1. amorphous InGaZnO_x (In/Ga/Zn molar ratio 2/2/1), Zn atom (bonded to 4 O at 1.91 to 2.08 Å) (the 3rd highest in coupling of 3 such), defect-free, quenched sample 1: LAK on r2SCAN geometries (remark: such values missed their lab check; a learned potential made the glass) nuclear quadrupole coupling constant C_Q of ⁶⁷Zn -23.1 MHz